A beryllium-on-gallium substitution neighboring a hafnium-on-gallium substitution (Be_Ga–Hf_Ga) in β-gallia [C2/m] (charge +1, spin 1/2, on the Ga site with 4 O at a mean 1.84 Å and the Ga site with 6 O at a mean 2.00 Å, about C1 symmetry, nucleus: Ga with 6 O at 1.92 to 2.11 Å, 2.11 Å from the atom with the most spin) was studied in DD-PBE0 on HSE06 geometries, where its ⁶⁹Ga nuclear quadrupole coupling eQV_zz/h equals 22.3 MHz and its spin density integrated over the atom's Voronoi cell equals -0.006 electrons.

Within r²SCAN on HSE06 geometries, a zinc-on-gallium substitution neighboring a fluorine interstitial (Zn_Ga–F_i) in wurtzite gallium(III) nitride (charge -1, spin 1/2, about Cs symmetry, nucleus: Ga with 4 N at 1.94 to 1.95 Å, 4.14 Å from the atom with the most spin, mean of 2 alike) is found to have a ⁶⁹Ga nuclear quadrupole coupling eQV_zz/h of 1.72 MHz and a spin density integrated over the atom's Voronoi cell of 0.002 electrons.